DFT results

1. tetragonal praseodymium orthoarsenate (space group I4₁/amd): Boltzmann equation in r2SCAN proportion of κL due to wave-like phonon tunnelling at 300 K (Boltzmann equation, r2SCAN) 3.00 %, κL,max/κL,min at 300 K (r2SCAN, BTE) 1.45, 300 K lattice thermal conductivity (LTC) in the lowest-κ direction from r2SCAN Boltzmann transport calculations 9.89 W/mK, mean relative phonon linewidth at 300 K (BTE, r2SCAN) 1.30 %, directionally averaged lattice contribution to the thermal conductivity at 300 K (DFT, r2SCAN) 11.38 W/mK
2. orthorhombic Mg₂Pd₅Sn (space group Pbam), (201) surface: DFT-r2SCAN specific surface energy 1.3 J/m2